## ScCuIn (P6_3/mmc, hexagonal)
SCAN+rVV10 results
electronic DOS in a window of about ±0.4 eV centered on the Fermi energy: 0.637 states/eV per atom

## Hf3Zr4TiN8 (P3m1), C substituting for N (site 2 of 8), 12.5% C
r²SCAN results
electronic DOS in a window of about ±0.4 eV centered on the Fermi energy: 0.247 states/eV per atom

## LaPtSn2 (P2_1/m, monoclinic), substitutional bismuth impurity at the tin site (Bi_Sn) (site 1 of 3), 1 in 16
AM05 results
electronic DOS in a window of about ±0.4 eV centered on the Fermi energy: 0.374 states/eV per atom

## Ba2CaPt7B2 (C2/m, monoclinic), neutral platinum interstitial (Pt_i), 36-atom cell
BEEF-vdW results
electronic DOS in a window of about ±0.4 eV centered on the Fermi energy: 0.287 states/eV per atom